formula, method, remark, result
amorphous Be0.6Zr0.4O1.4/GaN interface, r2SCAN with hybrid band edges, a learned potential made the glass, hole barrier height 1.33 eV
"amorphous HfSiO4–crystalline Mo3WC4 interface, with 4.5 interfacial O atoms per nm²", r2SCAN with HSE06 band edges, a learned potential made the glass; doubtful, p-type SBH 4.113 eV
"amorphous ZrO2–crystalline Ta interface, with 4.5 interfacial O atoms per nm²", r2SCAN with HSE06 band edges, a learned potential made the glass; doubtful, p-type SBH 4.074 eV
"amorphous Al2O3–crystalline MoTiC2 interface, with 4.5 interfacial O atoms per nm²", r2SCAN with HSE06 band edges, a learned potential made the glass; doubtful, p-type SBH 4.007 eV
amorphous Al2O3–Al3In interface, r2SCAN with HSE06 band edges, a learned potential made the glass; doubtful, p-type SBH 4.681 eV
amorphous Al0.6Y0.4O1.29N0.14/GaN interface, r2SCAN with hybrid band edges, a learned potential made the glass, hole barrier height 0.839 eV
crystalline Re on amorphous HfSiO4 with 4.5 O/nm² between them, r2SCAN with HSE06 band edges, a learned potential made the glass; doubtful, p-type SBH 3.943 eV
P63/mmc Zr2InN(0001) on R-3m Bi2Se3(0001), r2SCAN+rVV10 with HSE06 band edges, this method failed a lab check: a barrier's change between two metals on one substrate, p-type SBH 0.64 eV
"amorphous HfSiO4–crystalline Mo3HfN4 interface, with 2 interfacial O atoms per nm²", r2SCAN with HSE06 band edges, a learned potential made the glass; doubtful, p-type SBH 3.918 eV
amorphous HfO2–largely disordered RuZr interface, r2SCAN with HSE06 band edges, a learned potential made the glass; doubtful, p-type SBH 4.268 eV
"amorphous HfO2–crystalline Hf3Mo interface, with 4.5 interfacial O atoms per nm²", r2SCAN with HSE06 band edges, a learned potential made the glass; doubtful, p-type SBH 4.312 eV
"amorphous HfSiO4–crystalline MoC interface, with 4.5 interfacial O atoms per nm²", r2SCAN with HSE06 band edges, a learned potential made the glass; doubtful, p-type SBH 4.256 eV
amorphous Al2O3/4H-SiC(0001) interface, r2SCAN with dielectric-dependent hybrid r2SCAN band edges, a learned potential made the glass; this method failed its lab check, hole barrier height 3.12 eV; IPE threshold 4.25 eV
"amorphous ZrO2–crystalline HfWN2 interface, with 2 interfacial O atoms per nm²", r2SCAN with HSE06 band edges, a learned potential made the glass; doubtful, p-type SBH 4.089 eV
amorphous SiO1.22N0.52/GaN interface, r2SCAN with hybrid band edges, a learned potential made the glass, hole barrier height 0.194 eV
amorphous ZrO2–Pt3V interface, r2SCAN with HSE06 band edges, a learned potential made the glass; doubtful, p-type SBH 3.21 eV
amorphous ZrO2–Ir3Os interface, r2SCAN with HSE06 band edges, a learned potential made the glass; doubtful, p-type SBH 3.116 eV
amorphous SiO1.22N0.52/4H-SiC interface, r2SCAN with hybrid band edges, a learned potential made the glass, hole barrier height 0.978 eV
amorphous Tb2Zr2O7 on GaN, r2SCAN with hybrid band edges, a learned potential made the glass; 4f levels left out, hole barrier height 1.142 eV
Ga(010)/1L-BiOCl, r2SCAN+rVV10 with HSE06 band edges, "this method failed a lab check: a barrier's change between two contacts, against spectra", p-type SBH 3.759 eV
amorphous Ho2O3 on GaN, r2SCAN with hybrid band edges, a learned potential made the glass; 4f levels left out, hole barrier height 1.206 eV
Ta3Ni on amorphous SiO2, r2SCAN with HSE06 band edges, a learned potential made the glass; doubtful, p-type SBH 5.115 eV
amorphous HfO2–Au3Nb interface, r2SCAN with HSE06 band edges, a learned potential made the glass; doubtful, p-type SBH 3.272 eV
Ca3Zr on amorphous Al2O3, r2SCAN with HSE06 band edges, a learned potential made the glass; doubtful, p-type SBH 4.95 eV